CaBe2Ge2-type UCo2P2 by hybrid DFT (HSE06) (remark: doubtful) -> formation enthalpy -0.98 eV atom⁻¹
Co3Cu (space group Pmmn, #59) by MACE-MPA-0 (machine-learned potential) -> formation enthalpy 0.11 eV atom⁻¹
Mg2CdSe2Te (space group Cmc21) by DFT (LDA) (remark: doubtful: it includes the strain energy of another functional's geometry) -> formation enthalpy -0.89 eV atom⁻¹
Ca2SrAl2As4 (space group C2/m) by DFT (LDA) (remark: doubtful: it includes the strain energy of another functional's geometry) -> formation enthalpy -0.90 eV atom⁻¹
PbBeZn2Se4 (space group P3m1, #156) by hybrid DFT (HSE06) -> formation enthalpy -0.67 eV atom⁻¹
LaInSe2 (space group Pm, #6) by PET-OMat-S (machine-learned potential) -> formation enthalpy -1.38 eV atom⁻¹
K2PbSnGeSe4 (space group Cm, #8) by MS2 (remark: doubtful: it includes the strain energy of another functional's geometry) -> formation enthalpy -0.70 eV atom⁻¹
ordered Mg1.5Zn0.5Pd (space group Cmmm, #65) by PET-OMAD-S (machine-learned potential) -> formation enthalpy -0.51 eV atom⁻¹